Simulation summary

Within PET-OMAD-S (machine-learned potential), tetragonal B2 Te5 in I4/m is found to have a cell volume per atom of 25.3 Å3/atom. monoclinic Ge3 Ni1 Pd3 Si1 in Pm was studied in optB86b-vdW (remark: doubtful: it includes the strain energy of another functional's geometry), where its ΔH_mix relative to Pd₄SiGe₃ (P21/m) and Ni₄SiGe₃ (P21/m) equals 15.15 meV per atom. The (110) surface of Cd2SSe in P4/mmm (5.5 Å film) was studied in LDA, where its IP equals 5.43 eV. Within HSE06@PBE, the trigonal Al5 Ga1 N6(101̄0) surface in P31m (14.1 Å thick) is found to have a computed band gap Eg of 4.16 eV. Within MACE-MPA-0 (machine-learned potential), Ti on the Y site in orthorhombic In1 N3 Sc1 Y1 in Imm2 (substituted fraction x = 1/5) is found to have a ΔE_sub of 0.14 eV. Within MACE-MPA-0 (machine-learned potential), the (11-20) surface of GaAlPSb in R3m (4.1 Å film) is found to have a surface energy γ of 0.43 J/m2. A neutral vacancy on the O sublattice in tetragonal Ba2 Cu1 O2 Te1 in P4/mmm (24 atoms/cell) was studied in PBE, where its mean outward relaxation of the nearest neighbours around the defect equals 0.033 Å and its maximum host-atom displacement equals 0.215 Å. Within rev-vdW-DF2, monoclinic Se4 Sn1 Ta1 in P2/m is found to have a DOS within ~0.4 eV of EF of 0.378 states/eV per atom.